formula & symmetry & system & theory & remark & largest on-site spin moment [Bohr magnetons] \\
\hline
CsVBr$_3$(11$\bar{2}$0) surface & P6$_3$/mmc & 14.9 Å slab & PBEsol & not the ground state & 2.444 \\
MnAsPO$_6$ & P312 & - & LDA+U & - & 4.620 \\